DFT results

Within PET-MAD-S 1.6 (machine-learned potential), BaSrCl<sub>4</sub> in No. 123 ((1,1) superlattice) is found to have a formation energy from the elements of -2.92 eV atom⁻¹.
Within PBE, PbGeC2 in P63mc is found to have a formation energy from the elements of 1.04 eV atom⁻¹.